{"compound": "kesterite Ag2ZnSnTe4", "method": "the study of doping limits (r2SCAN+rVV10, against HSE06's band edges)", "EC − EF at the n-type doping limit [eV]": 0.28, "p-type Fermi-level pinning energy above the valence-band maximum [eV]": -0.04}